Computed values

We ran r²SCAN+rVV10 on KBa2SbO (P4/mmm) and found that its lattice mismatch strain on Si(001) (best symmetry-preserving match) is 1.1 %, its area of the smallest cell lattice-matched to silicon (001) to within 2% is 30 Å² and its epitaxial strain on Si(001) (best simple match) is 1.1 %.

When Ba2AlF7 (P42/m) is calculated with r²SCAN, the lattice mismatch strain on Si(001) (best symmetry-preserving match) is 0.4 %, the area of the smallest cell lattice-matched to silicon (001) to within 2% is 59 Å², the lattice mismatch strain with Si(001) for the best simple match that retains symmetry is 0.4 % and the epitaxial strain on Si(001) (best simple match) is 0.4 %.

When Pt2MnAl (I4/mmm) is calculated with r²SCAN, the lattice mismatch strain on Si(001) (best symmetry-preserving match) is 4.4 %, the area of the smallest cell lattice-matched to silicon (001) to within 2% is 133 Å², the lattice mismatch strain with Si(001) for the best simple match that retains symmetry is 4.4 % and the epitaxial strain on Si(001) (best simple match) is 4.4 %.

When MnCo4Be (P4/nmm) is calculated with r²SCAN, the lattice mismatch strain on Si(001) (best symmetry-preserving match) is 1.5 %, the area of the smallest cell lattice-matched to silicon (001) to within 2% is 15 Å², the lattice mismatch strain with Si(001) for the best simple match that retains symmetry is 1.5 % and the epitaxial strain on Si(001) (best simple match) is 1.5 %.